First-principles data

Compound; Method; Remark; Result
Cd on BeTe(110); r²SCAN with HSE06 band edges; "this method failed a lab check: a barrier's change between two contacts on one III–V crystal; this method failed a lab check: a barrier's change between two nitrides or other such compounds on Si or Ge"; "n-type Schottky barrier height 1.92 eV; p-type Schottky barrier height 0.49 eV"
PtTi in contact with a-HfO2; r2SCAN meta-GGA; "a learned potential made the glass; this method failed a lab check: effective work function on HfO₂"; effective work function 3.775 eV
Pt3Si on an AlN(10-10) substrate; r²SCAN with HSE06 band edges; this method failed its lab check; "n-type Schottky barrier height 2.60 eV; p-type Schottky barrier height 3.01 eV"
interface between Cr(110) and LaScO3(100) (orthorhombic perovskite structure); r²SCAN+rVV10; -; interfacial spacing d 1.41 Å
interface between Fe(110) and V2O5(001) (shcherbinaite structure); r²SCAN+rVV10 with HSE06 band edges; -; n-type Schottky barrier height 0.45 eV
rhombohedral Ga2O3(10-11) covered by Sr2Ge(100); r²SCAN+rVV10; -; "separation work 2.15 J/m^2; shortest film–substrate distance 2.31 Å; dipole-induced potential shift at the interface -2.88 eV"
Ho on a BAs(001) substrate; r²SCAN with HSE06 band edges; "this method failed a lab check: a barrier's change between two contacts on one III–V crystal; this method failed a lab check: a barrier's change between two nitrides or other such compounds on Si or Ge; 4f levels left out"; "n-type Schottky barrier height 1.14 eV; p-type Schottky barrier height 0.62 eV"
amorphous Y0.9Hf0.1O1.55 on GaN; dielectric-dependent PBE0; a learned potential made the glass; calculated insulator bandgap Eg 5.746 eV